Calculated properties

Task: estimate the DFT-r2SCAN result for GaMo4S4Te4 [F-43m].
Answer: minimum molybdenum–sulfur bond distance d_min 2.36 Å and minimum gallium–tellurium bond distance d_min 2.53 Å

Task: estimate the DFT-r2SCAN result for Sb2Sc7Te2 [Imm2].
Answer: minimum scandium–antimony bond distance d_min 2.84 Å and minimum scandium–tellurium bond distance d_min 2.85 Å

Q: What does r2SCAN+U give for CaFeNiO9P2 [Pnma]?
A: The minimum phosphorus–oxygen bond distance d_min is 1.52 Å, the minimum iron–oxygen bond distance d_min is 1.75 Å, the minimum nickel–oxygen bond distance d_min is 2.02 Å and the minimum calcium–oxygen bond distance d_min is 2.29 Å.

Task: estimate the DFT-r2SCAN result for SrPt2Sb2 [P4/nmm].
Answer: minimum platinum–antimony bond distance d_min 2.64 Å and minimum strontium–platinum bond distance d_min 3.46 Å

Q: What does r2SCAN+rVV10 give for In2Mg2SSe4 [P-3m1]?
A: The minimum indium–selenium bond distance d_min is 2.49 Å, the minimum magnesium–selenium bond distance d_min is 2.66 Å and the minimum magnesium–sulfur bond distance d_min is 2.73 Å.

Task: estimate the r2SCAN+U+rVV10 result for Cl2Fe2O3Te [P21/m].
Answer: minimum oxygen–tellurium bond distance d_min 1.89 Å, minimum iron–oxygen bond distance d_min 2.01 Å and minimum iron–chlorine bond distance d_min 2.37 Å

Task: estimate the r2SCAN+rVV10 result for Bi2Ga2La5 [Cmce].
Answer: NN Ga–Ga separation 2.80 Å, minimum lanthanum–gallium bond distance d_min 3.26 Å and minimum lanthanum–bismuth bond distance d_min 3.35 Å

Q: What does DFT-r2SCAN give for BaPdRhO6 [P312]?
A: The minimum rhodium–oxygen bond distance d_min is 1.93 Å, the minimum palladium–oxygen bond distance d_min is 1.98 Å and the minimum barium–oxygen bond distance d_min is 2.66 Å.

Q: What does DFT-r2SCAN give for Ba5Br2O9Ru2 [P63/mmc]?
A: The minimum ruthenium–oxygen bond distance d_min is 1.87 Å, the minimum barium–oxygen bond distance d_min is 2.55 Å and the minimum barium–bromine bond distance d_min is 3.29 Å.

Q: What does DFT-r2SCAN give for Al4Gd2Ge2Pt [I4/mmm]?
A: The minimum platinum–aluminum bond distance d_min is 2.52 Å, the minimum aluminum–germanium bond distance d_min is 2.77 Å and the minimum gadolinium–germanium bond distance d_min is 2.98 Å.

Q: What does r2SCAN+rVV10 give for CrMnS4 [C2/m]?
A: The minimum manganese–sulfur bond distance d_min is 2.34 Å and the minimum chromium–sulfur bond distance d_min is 2.36 Å.

Q: What does r2SCAN+U give for Co2Cr3Mn3O16 [Cm]?
A: The minimum chromium–oxygen bond distance d_min is 1.80 Å, the minimum cobalt–oxygen bond distance d_min is 1.84 Å and the minimum manganese–oxygen bond distance d_min is 1.88 Å.

Q: What does DFT-r2SCAN give for Ag4Sc3Y [P4/mmm]?
A: The minimum scandium–silver bond distance d_min is 2.93 Å and the minimum yttrium–silver bond distance d_min is 3.15 Å.

Q: What does r2SCAN+rVV10 give for Sc5Te8 [C2/m]?
A: The minimum scandium–tellurium bond distance d_min is 2.84 Å.

Task: estimate the r2SCAN+rVV10 result for Cs8HBr4Cl3 [R-3m].
Answer: minimum cesium–hydrogen bond distance d_min 3.37 Å, minimum cesium–chlorine bond distance d_min 3.45 Å and minimum cesium–bromine bond distance d_min 3.57 Å

Q: What does r2SCAN+rVV10 give for AuSbTe2 [R-3m]?
A: The minimum gold–tellurium bond distance d_min is 2.92 Å and the minimum antimony–tellurium bond distance d_min is 3.08 Å.

Q: What does DFT-r2SCAN give for AlFeRh2 [Fm-3m]?
A: The minimum rhodium–aluminum bond distance d_min is 2.59 Å and the minimum rhodium–iron bond distance d_min is 2.59 Å.

Q: What does r2SCAN+U give for nickel ultraphosphate [P21/c]?
A: The minimum phosphorus–oxygen bond distance d_min is 1.46 Å and the minimum nickel–oxygen bond distance d_min is 2.02 Å.

Task: estimate the DFT-r2SCAN result for Al6Ir5Pt [Cmmm].
Answer: minimum iridium–aluminum bond distance d_min 2.58 Å and minimum platinum–aluminum bond distance d_min 2.63 Å

Task: estimate the DFT-r2SCAN result for TiWCo6 [Cmmm].
Answer: minimum titanium–cobalt bond distance d_min 2.48 Å, NN Co–Co separation 2.50 Å and minimum tungsten–cobalt bond distance d_min 2.51 Å

Task: estimate the r2SCAN+rVV10 result for Cs2I5Li2Na [C2/m].
Answer: minimum lithium–iodine bond distance d_min 2.73 Å, minimum sodium–iodine bond distance d_min 3.23 Å and minimum cesium–iodine bond distance d_min 3.80 Å

Task: estimate the DFT-r2SCAN result for GeNi5Zn2 [I4/mmm].
Answer: minimum nickel–germanium bond distance d_min 2.46 Å, NN Ni–Ni separation 2.46 Å and minimum nickel–zinc bond distance d_min 2.48 Å

Task: estimate the r2SCAN+rVV10 result for S18Sb11 [P1].
Answer: minimum antimony–sulfur bond distance d_min 2.36 Å

Task: estimate the r2SCAN+rVV10 result for Tl2AgCuI4 [I-42m].
Answer: minimum copper–iodine bond distance d_min 2.65 Å, minimum silver–iodine bond distance d_min 2.86 Å and minimum thallium–iodine bond distance d_min 3.50 Å

Task: estimate the DFT-r2SCAN result for Sc4Cu2Ga5 [P2/m].
Answer: NN Cu–Cu separation 2.45 Å, minimum copper–gallium bond distance d_min 2.55 Å, NN Ga–Ga separation 2.67 Å and minimum scandium–copper bond distance d_min 2.75 Å

Q: What does DFT-r2SCAN give for Ta6CrRu [I4/mmm]?
A: The minimum tantalum–chromium bond distance d_min is 2.73 Å, the minimum tantalum–ruthenium bond distance d_min is 2.73 Å and the NN Ta–Ta separation is 2.82 Å.

Q: What does r2SCAN+U give for Nd2CoPtO6 [P21/c]?
A: The minimum platinum–oxygen bond distance d_min is 2.02 Å, the minimum cobalt–oxygen bond distance d_min is 2.04 Å and the minimum neodymium–oxygen bond distance d_min is 2.35 Å.

Q: What does r2SCAN+U give for LiCoMnO4 [Imma]?
A: The minimum manganese–oxygen bond distance d_min is 1.89 Å, the minimum cobalt–oxygen bond distance d_min is 1.91 Å and the minimum lithium–oxygen bond distance d_min is 1.92 Å.

Task: estimate the DFT-r2SCAN result for CrS3Ti [R-3].
Answer: minimum chromium–sulfur bond distance d_min 2.39 Å and minimum titanium–sulfur bond distance d_min 2.44 Å

Task: estimate the DFT-r2SCAN result for Sc4GePTe2 [P2/m].
Answer: minimum scandium–phosphorus bond distance d_min 2.68 Å, minimum scandium–germanium bond distance d_min 2.69 Å and minimum scandium–tellurium bond distance d_min 2.97 Å

Q: What does r2SCAN+rVV10 give for BaPdPuSe3 [Cmcm]?
A: The minimum palladium–selenium bond distance d_min is 2.55 Å, the minimum plutonium–selenium bond distance d_min is 2.82 Å and the minimum barium–selenium bond distance d_min is 3.23 Å.

Task: estimate the DFT-r2SCAN result for K2O12Te3Zr [R-3m].
Answer: minimum tellurium–oxygen bond distance d_min 1.87 Å, minimum zirconium–oxygen bond distance d_min 2.07 Å and minimum potassium–oxygen bond distance d_min 3.14 Å